Crystal & Case & Theory & Remark & Residual outward E$_{trans}$ of escaped AlBr$_2$ (est., E$_{recoil}$ = 9.541 eV) [eV] \\
\hline
surface obtained by adding 6.7 Br atoms per nm² to bare Al(110) & recoil ejection of Al from the surface, θ = 0° kick along the outward normal to Al, anchored by 7 Al-Al and 2 Al-Br bonds, 2.24 Å below the highest atom, 0.90 nm² cell, 0 K & r2SCAN molecular dynamics & not checked against measurements & 0.70 \\